* chalcopyrite CuBSe2 in I-42d: r2SCAN magnetization M 0.00 Bohr magnetons per atom
* Y4GeS3 in R-3m: r2SCAN magnetization M 0.00 Bohr magnetons per atom
* Rb8Ta6O19 in I4/m: r2SCAN magnetization M 0.00 Bohr magnetons per atom
* Mo5O72WY36 in P-1: r2SCAN magnetization M 0.00 Bohr magnetons per atom